DFT results

Task: estimate the r2SCAN result for cubic HfZrPtCo [F-43m, no. 216].
Answer: C12 140.5 GPa, C44 57.91 GPa, largest local spin magnetic moment μ_spin 1.659 Bohr magnetons, ν_VRH 0.370, polycrystalline longitudinal elastic wave velocity vl 4.254 km s⁻¹ and aggregate shear-wave velocity VS 1.934 km s⁻¹

Task: estimate the TM result for tetragonal CoAg6Al [P4/mmm, no. 123] (+0.75% isotropic strain within the (001) plane).
Answer: calculated electronic band gap 0.00 eV